Calculated properties

1. VF2 (space group I4/m): r2SCAN+U maximum local magnetic moment 2.27 μB, saturation magnetisation μ_0M_s 0.00 T, min(E_non-FM) − E_FM -7 meV per magnetic atom
2. Ca2MnTiO6 (space group P21/c): r2SCAN meta-GGA maximum local magnetic moment 2.43 μB, min(E_non-FM) − E_FM -23 meV per magnetic atom
3. W2SiO6 (space group #14): r2SCAN+U maximum local magnetic moment 0.88 μB, saturation magnetisation μ_0M_s 0.00 T, min(E_non-FM) − E_FM -14 meV per magnetic atom
4. Co10MnB3 (space group #225): r2SCAN meta-GGA maximum local magnetic moment 3.41 μB, saturation magnetisation μ_0M_s 1.46 T, magnitude of the spin polarization at the Fermi level 49 %, min(E_non-FM) − E_FM 17 meV per magnetic atom
5. NbTiO3 (space group #148): r2SCAN meta-GGA (remark: the magnetic order is undecided) maximum local magnetic moment 0.23 μB, saturation magnetisation μ_0M_s 0.00 T, magnitude of the spin polarization at the Fermi level 0.00 %, min(E_non-FM) − E_FM -1 meV per magnetic atom
6. Ir3O7 (space group #2): r2SCAN meta-GGA (remark: the magnetic order is undecided) maximum local magnetic moment 0.22 μB, saturation magnetisation μ_0M_s 0.06 T, magnitude of the spin polarization at the Fermi level 22 %, min(E_non-FM) − E_FM 5 meV per magnetic atom
7. Ti3AlO8 (space group #12): r2SCAN+U (remark: the magnetic order is undecided) maximum local magnetic moment 0.65 μB, saturation magnetisation μ_0M_s 0.09 T, magnitude of the spin polarization at the Fermi level 88 %, min(E_non-FM) − E_FM -3 meV per magnetic atom
8. Ca23PtSb8B8O24 (space group #143): r2SCANh (remark: the magnetic order is undecided) maximum local magnetic moment 0.22 μB, saturation magnetisation μ_0M_s 0.01 T
9. Ba3O8 (space group #11): r2SCAN meta-GGA (remark: the magnetic order is undecided) maximum local magnetic moment 0.34 μB, saturation magnetisation μ_0M_s 0.12 T, min(E_non-FM) − E_FM 0.0 meV per magnetic atom
10. CoHfGe (space group #62): r2SCAN meta-GGA maximum local magnetic moment 1.01 μB, saturation magnetisation μ_0M_s 0.24 T, magnitude of the spin polarization at the Fermi level 18 %, min(E_non-FM) − E_FM 9 meV per magnetic atom
11. Ag3NaO4 (space group #223): HSE06 hybrid DFT maximum local magnetic moment 0.08 μB, saturation magnetisation μ_0M_s 0.06 T
12. Ru8VSi7 (space group #221): r2SCAN meta-GGA maximum local magnetic moment 1.06 μB, saturation magnetisation μ_0M_s 0.00 T, magnitude of the spin polarization at the Fermi level 0.00 %, min(E_non-FM) − E_FM -7 meV per magnetic atom
13. Li2Ni4O5 (space group P63mc): r2SCAN+U+rVV10 maximum local magnetic moment 1.67 μB, saturation magnetisation μ_0M_s 0.00 T, min(E_non-FM) − E_FM -82 meV per magnetic atom
14. NiSnO6H6 (space group #4): r2SCAN+U maximum local magnetic moment 1.73 μB, saturation magnetisation μ_0M_s 0.00 T, min(E_non-FM) − E_FM -1 meV per magnetic atom
15. MoIn31Sn16SbTe15 (space group P1): r2SCAN+rVV10 maximum local magnetic moment 1.65 μB, saturation magnetisation μ_0M_s 0.00 T, min(E_non-FM) − E_FM -6 meV per magnetic atom
16. FeK2O4 (space group #62): r2SCAN+U (remark: the magnetic order is undecided) maximum local magnetic moment 1.42 μB, saturation magnetisation μ_0M_s 0.00 T, min(E_non-FM) − E_FM -1 meV per magnetic atom
17. TcZnHg7Mg7Se8S8 (space group #6): r2SCAN+rVV10 maximum local magnetic moment 0.55 μB, saturation magnetisation μ_0M_s 0.00 T, magnitude of the spin polarization at the Fermi level 0.00 %, min(E_non-FM) − E_FM -13.5 meV per magnetic atom
18. Al8NbMo3N16H8 (space group Pmm2): r2SCAN meta-GGA maximum local magnetic moment 0.24 μB, saturation magnetisation μ_0M_s 0.00 T, magnitude of the spin polarization at the Fermi level 0.00 %, min(E_non-FM) − E_FM -15 meV per magnetic atom
19. HfCo2Te2 (space group #164): r2SCAN meta-GGA maximum local magnetic moment 1.16 μB, saturation magnetisation μ_0M_s 0.00 T, magnitude of the spin polarization at the Fermi level 0.00 %, min(E_non-FM) − E_FM -12.9 meV per magnetic atom
20. Pt6MgU (space group #123): r2SCAN meta-GGA maximum local magnetic moment 1.07 μB, saturation magnetisation μ_0M_s 0.00 T, magnitude of the spin polarization at the Fermi level 0.00 %, min(E_non-FM) − E_FM -66 meV per magnetic atom
21. Cd2FeTi2 (space group #139): r2SCAN meta-GGA (remark: the magnetic order is undecided) maximum local magnetic moment 2.09 μB, saturation magnetisation μ_0M_s 0.00 T, magnitude of the spin polarization at the Fermi level 0.00 %, min(E_non-FM) − E_FM -1 meV per magnetic atom
22. V7Gd8O24 (space group #2): r2SCAN meta-GGA maximum local magnetic moment 6.85 μB, saturation magnetisation μ_0M_s 1.16 T, min(E_non-FM) − E_FM -17 meV per magnetic atom
23. Cu4Ni15Mn (space group #2): r2SCAN meta-GGA (remark: the magnetic order is undecided) maximum local magnetic moment 3.62 μB, saturation magnetisation μ_0M_s 0.75 T, magnitude of the spin polarization at the Fermi level 65 %, min(E_non-FM) − E_FM 3 meV per magnetic atom
24. Tc2SmSi2 (space group #139): r2SCAN meta-GGA (remark: 4f moments left out; the magnetic order is undecided) maximum local magnetic moment 0.43 μB, saturation magnetisation μ_0M_s 0.14 T, magnitude of the spin polarization at the Fermi level 2 %, min(E_non-FM) − E_FM 2 meV per magnetic atom